amorphous InGaZnO4 (cooled at 3 K/ps), O atom (neighbours Ga at 1.94 Å (which has 5 O), In at 2.08 Å (5 O), In at 2.20 Å (6 O), In at 2.24 Å (6 O)), defect-free, quenched sample 4; HSE06 ΔSCF on r²SCAN geometries (remark: not checked against measurements; a learned potential made the glass); O 1s core-level binding energy shift relative to the O average in the defect-free film 0.23 eV
pair of neutral Ni and Ta atoms in vacuum, lowest-lying state found, measured from the free-atom dissociation limit; scalar-relativistic r²SCAN (remark: not checked against measurements; lacks spin-orbit coupling, which matters here); E_int at R = 1 Å 131.4 eV; E_int at R = 1.1 Å 77.40 eV; E_int at R = 1.2 Å 45.09 eV; E_int at R = 1.3 Å 25.67 eV; E_int at R = 1.4 Å 13.88 eV; E_int at R = 1.5 Å 6.836 eV
AlN (P6_3mc, #186), wurtzite, uniaxial tension along [2-1-10], all other stress components relaxed; PBEsol; Cauchy stress at 15% tensile strain 30.8 GPa; Cauchy stress at 15.7% tensile strain 31.0 GPa; Cauchy stress at 16.2% tensile strain 31.2 GPa; Cauchy stress at 16.6% tensile strain 30.4 GPa
a free-standing (001) film of 3 cation layers cut from polar orthorhombic (Pca21) ZrO2, polar axis c, with 1 × (OH⁻ added on the positive face and H⁺ added on the negative face) per 27 Å² cell; r²SCAN on r²SCAN+rVV10 geometries (remark: not checked against measurements); surface energy per unit area (mean of both faces, relative to the crystal and free H2O at 0 K) 1.22 J m-2; energy measured from the monoclinic (P21/c) bulk and a reservoir of free H2O at 0 K 727.4 meV per cation; E(parent bulk) − E(monoclinic P21/c bulk) 50.0 meV per cation